ScGaN2 in R-3m, (10-10) surface, 4.5 Å film by DFT-PBEsol → γ_surf 2.4 J m⁻²
MgCoO2 in Pmn21, (100) surface, 4.9 Å film by rigid-ion Morse (force field) (remark: not the ground state) → γ_surf 1.2 J m⁻²
Al2NP in R3m, (11-20) surface, 8.7 Å film by MACE-MPA-0 (machine-learned potential) → γ_surf 0.6 J m⁻²
titanium orthosilicate in Cmmm, No. 65, (1 0 0) face, 6.2 Å film by SevenNet-l3i5 (machine-learned potential) → γ_surf 0.4 J m⁻²
Ni1 Si2 Ti1 in Pmn2_1, No. 31, (1 0 0) face, 3.8 Å film by DFT (LDA) → γ_surf 1.9 J m⁻²
WC-type niobium mononitride, (11-20) face, 8.9 Å film by DFT-PBE → γ_surf 2.9 J m⁻²
Al1 Ge1 Na1 in P4/nmm, No. 129, (1 0 0) face, 6.2 Å film by DFT-PBEsol → γ_surf 0.7 J m⁻²
zirconium disilicide in Cmcm, No. 63, (1 1 0) face, 3.6 Å film by DFT (LDA) (remark: doubtful: it includes the strain energy of another functional's geometry) → γ_surf 2.2 J m⁻²
MnAu2 in I4/mmm, (001) surface, 4.3 Å film by DFT-PBE (remark: doubtful: it includes the strain energy of another functional's geometry) → γ_surf 1.0 J m⁻²
S1 Se1 Zn2 in Cm, No. 8, (0 1 0) face, 7.8 Å film by DFT-PBEsol → γ_surf 0.4 J m⁻²
chalcopyrite silver aluminum diselenide, (1 1 0) face, 8.4 Å film by DFT-PBEsol → γ_surf 0.4 J m⁻²
Mo1 W1 in Cmmm, No. 65, (0 1 0) face, 6.7 Å film by EAM (force field) → γ_surf 2.4 J m⁻²